Computed values

We ran MS0 on Na2AcYTe4 [P2/m] and found that its hole effective mass m_h* harmonically averaged over directions is 0.452 mₑ.

When Ba2Ag5YSe5S [No. 8] is calculated with PBEsol (remark: doubtful), the static dielectric constant is 17.

We ran r2SCAN on SrSnF6 [R-3] and found that its compression modulus is 3 GPa.

We ran HSE06@PBE on the magnesium oxide MgO and found that its calculated minimum direct energy gap is 6.516 eV. Experiment gives it a band gap of 7.8 eV (direct).

When LuAuSi [P63/mmc] (on the lattice of LaAuSi) is calculated with PBEsol, the DOS near E_F (about ±0.2 eV) is 0.440 states/eV per atom, the unscreened plasma energy averaged over polarisation directions is 3.846 eV, the basal-plane Drude plasma energy ħω_p is 4.043 eV, the unscreened plasma frequency along c is 3.417 eV, the bulk resistivity × MFP, directional mean is 18.33 10⁻¹⁶ Ω m² and the resistivity–mean free path product in the basal plane is 18.37 10⁻¹⁶ Ω m².

When PbCdBr2I2 [No. 12] is calculated with HSE06+D3, the cell parameter a is 15.42 Å, the unit-cell parameter b is 4.331 Å, the lattice constant c is 7.614 Å, the volumetric mass density is 5.458 g/cc, the mean nearest-neighbor separation is 2.927 Å and the ∠(a, c) of the conventional cell is 118.7 °.

We ran PET-MAD-S 1.6 (machine-learned potential) on MgPt2In intermetallic [No. 123] and found that its average volume per atom is 17 Å3/atom.

When Ru2InSn [P4/mmm] is calculated with r2SCAN, the E_f is -0.1 eV/atom.

When the titanium gallium silicide TiGaSi [No. 63] (under biaxial strain of +2.4% in the (001) plane, other dimensions fixed) is calculated with HISS, the calculated energy band gap is 0.0 eV.

We ran r2SCAN+D3(BJ)-ATM on CaCu2GeSi [No. 107] and found that its E_f is -0.4 eV/atom.

When the lanthanum scandium nitride LaScN2 [No. 156] is calculated with PBEsol, the average volume per atom is 14 Å3/atom.

We ran r2SCAN on Ta3MoAl2C2 [P3m1] and found that its ρ(300 K) is 20 μΩ·cm.

We ran HSE06 on NbW3 intermetallic [No. 123] and found that its compression modulus is 293 GPa.

We ran HSE06+D3(BJ) on CuAgSe4O10 [No. 2] and found that its net magnetization is 0.0 μB/atom.

When Co3NiGeSi3 [No. 146] is calculated with r2SCAN (remark: without LO-TO splitting), the highest phonon wavenumber at q = 0 (without LO–TO splitting) is 421 cm-1.

When Hf3Sc5In intermetallic [No. 44] is calculated with r2SCAN, the volumetric mass density is 6.987 g/cc, the mean nearest-neighbor separation is 3.155 Å, the cell parameter a is 4.470 Å, the unit-cell parameter b is 9.580 Å, the lattice constant c is 9.712 Å and the average distance from Sc to its 12 nearest neighbors is 3.200 Å.

We ran PET-OMat-S (machine-learned potential) on TiMo2CN2 [P3m1] and found that its minimum optical phonon frequency ω_min at the Γ point (imaginary modes negative) is 142.2 cm-1.

We ran r2SCAN on BaPdCuGa [R3m] (+3% biaxial strain in the (0001) plane) and found that its cell parameter a is 4.521 Å, its lattice constant c is 16.56 Å, its volumetric mass density is 6.406 g/cc, its mean nearest-neighbor separation is 2.736 Å, its shortest bond length from Pd to its first coordination sphere is 2.621 Å and its largest Pd–ligand distance in the first coordination shell is 2.690 Å.

When the silver thorium bromide Ag2ThBr6 [No. 162] is calculated with r2SCAN+D3(BJ) (remark: without LO-TO splitting), the highest phonon wavenumber at q = 0 (without LO–TO splitting) is 181 cm-1.

When the lead telluride PbTe [No. 194] (-2.4% biaxial strain parallel to (11-20)) is calculated with LC-ωPBE+SOC, the calculated energy band gap is 3.0 eV. In the lab, unstrained PbTe (phase not stated) shows a band gap of 0.31 eV (298 K, direct, at L point).

When the manganese oxide MnO [No. 36] is calculated with AM05, the net magnetization is 0.0 μB/atom.

When the lithium strontium iodide Li2SrI4 [No. 12] is calculated with PBEsol, the calculated energy band gap is 3.9 eV.

When Cs3SeO4H [No. 215] (at the lattice parameters of Cs3SO4H) is calculated with B1WC, the calculated energy band gap is 3.0 eV.

When the cesium lithium bismuth antimonide Cs2Li4BiSb [No. 25] is calculated with PBEsol+D3(BJ)+SOC, the Debye characteristic temperature from elastic data is 169.6 K.